Computed values

formula, symmetry, case, method, remark, "equilibrium activation energy for diffusion by the Ta vacancy mechanism, relative to its most stable site (Ta-rich limit) [eV]", "C-rich equilibrium activation enthalpy of diffusion via V_Ta, with its most stable site as the zero of energy [eV]"
tantalum hemicarbide (Ta2C), P-3m1, "Ge impurity, chemical potentials bounded by the elemental phases or spontaneous vacancy formation, competing compounds not considered", r²SCAN, this method missed its lab check, 8.90, 7.21